First-principles data

| Formula | Space group | Case | Theory | Remark | Result |
|---|---|---|---|---|---|
| orthorhombic WHf3O8 | Cmmm | - | PBE | doubtful: the average over energy may be far from the value at the Fermi level itself, and can even change the other way | average DOS within approximately ±0.4 eV of the Fermi level 0.510 states/eV per atom |
| monoclinic ordered NbAs0.375P0.625 | Cm | +3% biaxial strain in the (001) plane | PBEsol | doubtful: the average over energy may be far from the value at the Fermi level itself, and can even change the other way | average DOS within approximately ±0.4 eV of the Fermi level 0.295 states/eV per atom |
| monoclinic Nb2MoVO8 | Pm | - | PBEsol | - | average DOS within approximately ±0.4 eV of the Fermi level 0.519 states/eV per atom; near-E_F spin polarization 17.99 %; maximum local spin moment 1.363 μB |
| tetragonal Sr5Si3 | I4/mcm | +0.5% biaxial strain in the (001) plane | PBEsol | doubtful | average DOS within approximately ±0.4 eV of the Fermi level 0.491 states/eV per atom |
| orthorhombic palladium monosilicide | - | - | PBE | - | average DOS within approximately ±0.4 eV of the Fermi level 0.290 states/eV per atom |
| parkerite-type Pd3Bi2Se2 | - | +2% biaxial strain in the (100) plane, other dimensions held | PBE | - | average DOS within approximately ±0.4 eV of the Fermi level 0.348 states/eV per atom; elastic strain energy 5.087 meV atom⁻¹; average of the two in-plane principal stresses (tension taken as positive) 2.004 GPa |
| trigonal Al4ZrC4 | P-3m1 | at 8 GPa | PBE | - | average DOS within approximately ±0.4 eV of the Fermi level 0.120 states/eV per atom |
| ZrWN2 | P-6 | -1% biaxial strain in the (0001) plane | SCAN | - | average DOS within approximately ±0.4 eV of the Fermi level 0.154 states/eV per atom |
| trigonal Fe6SnGe2Si3 | P3m1 | +3.6% uniaxial strain along [0001], other dimensions held | PBEsol | - | average DOS within approximately ±0.4 eV of the Fermi level 0.861 states/eV per atom; near-E_F spin polarization -55.76 %; maximum local spin moment 1.290 μB; uniaxial stress (+ tensile, − compressive) 8.664 GPa |
| trigonal Ag5Hg | P3m1 | - | PBEsol | - | average DOS within approximately ±0.4 eV of the Fermi level 0.274 states/eV per atom |
| ZrN | P63/mmc | started as NiAs type | PBEsol | - | average DOS within approximately ±0.4 eV of the Fermi level 0.366 states/eV per atom |
| orthorhombic PbFe2OS2 | Pmmn | - | LDA | - | average DOS within approximately ±0.4 eV of the Fermi level 0.889 states/eV per atom; near-E_F spin polarization -3.02 %; maximum local spin moment 2.289 μB |
| orthorhombic Nb3WO8 | Cmmm | - | LDA | - | average DOS within approximately ±0.4 eV of the Fermi level 0.453 states/eV per atom |
| MoSTe | P3m1 | +2.4% biaxial strain in the (0001) plane, other dimensions held | PBE+D3(BJ) | - | average DOS within approximately ±0.4 eV of the Fermi level 0.114 states/eV per atom; elastic strain energy 14.53 meV atom⁻¹; average of the two in-plane principal stresses (tension taken as positive) 4.714 GPa |
| Ta7Fe6 | R-3m | no spin | TPSS | - | average DOS within approximately ±0.4 eV of the Fermi level 1.375 states/eV per atom |
| WSnSe4 | Pmn21 | at 4 GPa | rev-vdW-DF2 | - | average DOS within approximately ±0.4 eV of the Fermi level 0.442 states/eV per atom |
| orthorhombic HfTa3O8 | Pmmm | on the lattice of HfV3O8 | optB88-vdW | - | average DOS within approximately ±0.4 eV of the Fermi level 0.401 states/eV per atom |
| cubic Sr2HfFeO6 | Fm-3m | spins ferromagnetic | r2SCAN | doubtful | average DOS within approximately ±0.4 eV of the Fermi level 0.296 states/eV per atom; near-E_F spin polarization -99.42 % |
| orthorhombic Mo2RuN3 | Cmc21 | - | r2SCAN | - | average DOS within approximately ±0.4 eV of the Fermi level 0.462 states/eV per atom |
| orthorhombic InAuS | Pma2 | - | PBEsol | - | average DOS within approximately ±0.4 eV of the Fermi level 0.155 states/eV per atom |
| MgZn2-type YRe2 | - | on the lattice of ZrRe2 | PBE | - | average DOS within approximately ±0.4 eV of the Fermi level 0.728 states/eV per atom |
| trigonal In3Ga2SbN6 | P3m1 | on the lattice of In3Ga2AlN6 | LAK | - | average DOS within approximately ±0.4 eV of the Fermi level 0.147 states/eV per atom |
| orthorhombic Zr3Ta3Mo2Si4 | Amm2 | +3.6% shear strain between [100] and [001] | r2SCAN | - | average DOS within approximately ±0.4 eV of the Fermi level 0.603 states/eV per atom; elastic strain energy 9.686 meV atom⁻¹; τ_shear 5.161 GPa |
| rhombohedral Al4Hf3C6 | R-3m | - | r2SCAN | doubtful: the k-mesh, or the interpolation on it, may be too coarse | average DOS within approximately ±0.4 eV of the Fermi level 0.129 states/eV per atom |